Compound	System	Theory	CQ(¹¹⁵In) [MHz]	Integrated spin magnetization in the atom's Voronoi volume [electrons]
bixbyite In2O3	defect pair of a Mo-for-In substitution and a Mg-for-In substitution, charge +1, spin 1/2, on the In site with 6 O at a mean 2.18 Å and the In site with 6 O at a mean 2.19 Å, about C1 symmetry, nucleus: In with 6 O at 2.11 to 2.43 Å, 3.41 Å from the atom with the most spin	PBEsol on HSE06 geometries	118	0.003